First-principles data

Task: estimate the DFT (PBEsol) result for Ni4Au (C2/m) (remark: doubtful: it relaxed to a cell whose proportions differ from the given one's by over 8%).
Answer: frequency of the lowest Γ-point optical mode (negative values denote imaginary frequencies) 58.63 cm^-1

Q: What does hybrid DFT (HSE06) give for LaCu2InO4 (P-3m1) (-1.5% biaxial strain in the (0001) plane)?
A: The frequency of the lowest Γ-point optical mode (negative values denote imaginary frequencies) is 33.33 cm^-1.